Computed values

ordered MgTe0.8S0.2 (I-4m2), gap: G0W0, wavelength: 589, thickness: 500 / r2SCAN with independent particles and G0W0's gap, where absorption reaches 1 per μm / threshold energy hν for an absorption coefficient of 1 per micron: 4.01 eV
X2-type Dy2SiO5, gap: HSE06, wavelength: 589, thickness: 500 / r2SCAN with independent particles and HSE06's gap, where absorption reaches 1 per μm / threshold energy hν for an absorption coefficient of 1 per micron: 6.56 eV
double perovskite WMnCa2O6 / r2SCAN+U with independent particles and r2SCAN+U's gap, where absorption reaches 1 per μm / threshold energy hν for an absorption coefficient of 1 per micron: 2.37 eV
LaScB2O6 (R-3) / r2SCAN with independent particles and HSE06's gap, where absorption reaches 1 per μm / threshold energy hν for an absorption coefficient of 1 per micron: 6.66 eV
Mn2CrO4 (C2/c) / an independent-particle absorption spectrum (r2SCAN, shifted to HSE06's gap) (remark: by direct transitions alone, 0.08 eV above the indirect gap) / threshold energy hν for an absorption coefficient of 1 per micron: 2.73 eV
CaMnO3 (Pnma), gap: own, wavelength: 589, thickness: 30 / r2SCAN with independent particles and r2SCAN's gap, where absorption reaches 1 per μm (remark: by direct transitions alone, 0.12 eV above the indirect gap) / threshold energy hν for an absorption coefficient of 1 per micron: 1.50 eV
ordered Sn0.5Ge0.5O2 (I41md) / r2SCAN with independent particles and HSE06's gap, where absorption reaches 1 per μm (remark: 0.76 eV above the gap) / threshold energy hν for an absorption coefficient of 1 per micron: 3.82 eV
ZnCu2GeTe2S2 (C2) / r2SCAN+rVV10 with independent particles and HSE06's gap, where absorption reaches 1 per μm / threshold energy hν for an absorption coefficient of 1 per micron: 1.11 eV